Simulation summary

trigonal C₂K₂Pt in P-3m1; GW (G0W0@PBE); computed band gap 1.58 eV
orthorhombic Cs₂FeMnS₄ in Imm2, -3% biaxial strain in the (001) plane; PET-OMat-S (machine-learned potential) (remark: not the ground state); strain energy per atom 5.335 meV atom⁻¹; half-trace of the in-plane stress tensor (compression negative) -1.074 GPa
trigonal C₅GeSi₆ in P3m1; rev-vdW-DF2; V/N 12.2 Å³ per atom
trigonal Ge₃Si in P-3m1; DFT (PBEsol) (remark: doubtful: the gap is so narrow that the bands may be crossed or inverted); computed band gap 0.13 eV
hexagonal In₂SSe in P-6m2, +1% biaxial strain in the (0001) plane; PBE0@PBE; computed direct gap E_g,dir 1.736 eV
ZrO2 in P42/nmc, +3.6% biaxial strain in the (001) plane, other dimensions held; HSE06@PBE; computed direct gap E_g,dir 5.579 eV [measured: ZrO2 (tetragonal, P42/nmc): smallest direct gap 5.87 eV (film, nanostructure, 5 nm layers in Al2O3 nanolaminate, Al2O3 absorption subtracted, optical transmission and reflection)]
monoclinic BrCs₂IO₆ in Cm, -2% biaxial strain in the (001) plane; DFT (PBEsol); strain energy per atom 2.061 meV atom⁻¹; half-trace of the in-plane stress tensor (compression negative) -0.728 GPa
rhombohedral F₂HNa in R-3m; optB86b-vdW; minimum optical phonon frequency ω_min at the Γ point (imaginary modes negative) 158.5 cm-1
HfZrC2 in R-3m; DFT (PBE); ΔE_f -0.96 eV per atom
Ge2InSbTe5 in P-3m1, P-3m1 order with 33% unlike pairs; r2SCAN+rVV10; mean density of states in a window of roughly ±0.4 eV centred on E_F 0.299 states/eV per atom
ZrPtS4 in P2/m; PBE+D3(BJ); a-axis length 5.625 Å; length of lattice vector b 3.611 Å; c 5.833 Å; crystallographic density D_x 5.818 g/cm³; mean nearest-neighbor separation 2.451 Å; conventional unit cell angle β 92.88 deg
tetragonal AsCd₄O₄Y in P4/mmm; SevenNet-l3i5 (machine-learned potential) (remark: without LO-TO splitting); highest Γ-point phonon frequency 422 cm-1
trigonal Mo₂S₃Se in P3m1, +0.8% biaxial strain in the (0001) plane; rev-vdW-DF2; average electron effective mass 0.65 m0
trigonal Cu₂GaInO₄ in P-3m1; PBE+U+D3(BJ); K_0 131 GPa
cubic FLi in Fm-3m, at 5 GPa; DFT-LDA (remark: doubtful); direction-averaged hole mass m_h (harmonic mean) 2.206 m0
cubic F₆FeRb₃ in Fm-3m; PBE+U; ΔE_f -2.92 eV per atom
monoclinic AsB₃PSb in Cm; PET-OMat-S (machine-learned potential); θ_D^el 622.8 K
Ge7Si3 in R3m; DFT (PBEsol); direction-averaged hole mass m_h (harmonic mean) 0.072 m0
tetragonal CuNaTe in P4/nmm; PET-OMAD-S (machine-learned potential) (remark: without LO-TO splitting); highest Γ-point phonon frequency 168 cm-1
tetragonal Ba₂CaO₆W in I4/m, -3% biaxial strain in the (110) plane; vdW-DF; strain energy per atom 22.89 meV atom⁻¹; half-trace of the in-plane stress tensor (compression negative) -8.039 GPa
AgAlS2 in Pm; DFT (PBEsol); average nearest-neighbor distance at the 4-coordinate S site 2.453 Å
monoclinic C₇Ge₃Si₂ in Cm, +1.2% biaxial strain in the (100) plane; DFT (PBE); mean density of states in a window of roughly ±0.4 eV centred on E_F 0.181 states/eV per atom; strain energy per atom 2.845 meV atom⁻¹; half-trace of the in-plane stress tensor (compression negative) 3.286 GPa
wurtzite AlP in P6₃mc, at 8 GPa; DFT-LDA (remark: without LO-TO splitting); highest Γ-point phonon frequency 481 cm-1
rhombohedral Pt₂Sb₂SnTe₆ in R3m, -3% biaxial strain in the (0001) plane; r2SCAN+rVV10; mean density of states in a window of roughly ±0.4 eV centred on E_F 0.452 states/eV per atom
orthorhombic GeH₂Mg₂O₅ in Imm2, +3% shear strain between [010] and [001]; DFT (PBEsol); strain energy per atom 0.391 meV atom⁻¹; shear stress component 0.334 GPa
orthorhombic O₅PbW in Amm2; LAK (remark: doubtful: it includes the strain energy of another functional's geometry); ΔE_f -1.67 eV per atom
orthorhombic Co₄NiSi₁₀ in Immm, +5.4% shear strain between [100] and [001]; GFN1-xTB (tight binding); strain energy per atom 3.096 meV atom⁻¹; shear stress component 1.359 GPa
InAsAl2P4 in P3m1; PBE+D3(BJ) (remark: doubtful); mean density of states in a window of roughly ±0.2 eV centred on E_F 0.139 states/eV per atom
GeSc2SeTe3, sheet, -0.5% biaxial strain in its plane; LDA (VWN) (remark: doubtful: the gap is so narrow that the bands may be crossed or inverted); computed direct gap E_g,dir 0.605 eV
rhombohedral CoO₆RuV₂ in R3, +1% biaxial strain in the (0001) plane; DFT-LDA; net spin moment 0.30 μB per atom
θ-TaN in P-6m2; DFT (PBE); a-axis length 2.950 Å; c 2.898 Å; crystallographic density D_x 14.83 g/cm³; mean nearest-neighbor separation 2.236 Å [measured: a = 2.925, c = 2.876 Å (δ, WC type, N-deficient, TaN0.80-TaN0.90); TaN (phase not stated): density 14.4 g/cm³]
tetragonal N₂Rb in I4/mmm, +0.75% biaxial strain in the (100) plane; PET-OMat-S (machine-learned potential) (remark: without LO-TO splitting); highest Γ-point phonon frequency 1939 cm-1